Calculated properties

At the rev-vdW-DF2 level, the band of the bend of SiH bonded to Ge and two Si (2 modes per cell) at the reacting site after the step SiHCl3(g) → SiCl3* + H* (at the two atoms of one dimer (bare Si and bare Ge)) on clean 2×1-reconstructed Si(001) surface (2.4 nm² cell) (remark: the product may have lower forms) shows an ω_harm (intensity-weighted mean) of 589 cm⁻¹.
At the PBEsol level, the band of the antisymmetric C-H stretch of CH2 bonded to C and N (2 modes per cell) at the reacting site after the step O-SiMe3* + SiH2(NEt2)2 → O-SiH2(NEt2)* + SiMe3(NEt2) (earlier: SiMe3(NMe2) binds at O-H and loses NMe2 as HNMe2) on hydroxylated α-cristobalite SiO₂(101) (single silanols, 4.9 OH/nm²) (1.6 nm² cell) (remark: such values missed their lab check in r2SCAN+rVV10; the product may have lower forms) shows an ω_harm (intensity-weighted mean) of 2979 cm⁻¹.
At the PBEsol level, the band of the Si-N stretch of NH2 bonded to Si (3 modes per cell) on β-Si₃N₄(101̄0) (NH₂: 4.5 nm⁻², NH: 4.5 nm⁻²) (1.3 nm² cell) (remark: such values missed their lab check in r2SCAN+rVV10) shows an ω_harm (intensity-weighted mean) of 847 cm⁻¹.
At the PBEsol level, the band of the bend of CH bonded to two C, Pt and Ru (the 8th highest in wavenumber of 8 such; 2 modes per cell) at the reacting site after the step Pt(MeCp)Me3 → C9H15Pt* + H* (Pt(MeCp)Me3 dissociates at a C-H bond of the ring's methyl) on pristine Ru(0001) slab (1.0 nm² cell) (remark: such values missed their lab check in r2SCAN+rVV10; the product may have lower forms) shows an ω_harm (intensity-weighted mean) of 687 cm⁻¹.